Simulation summary

Q: What does PET-MAD-S 1.6 (machine-learned potential) give for Ba3Ge4 [Cmmm] (ε_biax = -1.5% in the (001) plane, all other strains zero)?
A: The energy relative to the unstrained cell is 4.016 meV/atom and the mean in-plane stress, positive in tension is -1.415 GPa.

Task: estimate the MACE-MPA-0 (machine-learned potential) result for AlB2-type CrB2 [P6/mmm] (ε_biax = +2% in the (0001) plane, all other strains zero).
Answer: energy relative to the unstrained cell 13.42 meV/atom and mean in-plane stress, positive in tension 13.87 GPa

Q: What does r2SCAN+rVV10 give for CdTeMoO6 [P-421m] (+3% uniaxial deformation along [110], cell otherwise fixed)?
A: The energy relative to the unstrained cell is 5.509 meV/atom and the uniaxial stress, positive in tension is 4.099 GPa.

Task: estimate the PET-OMat-S (machine-learned potential) result for Tl2RhF6 [Fm-3m] (ε_[110] = -1%, uniaxial).
Answer: energy relative to the unstrained cell 0.059 meV/atom and uniaxial stress, positive in tension -0.111 GPa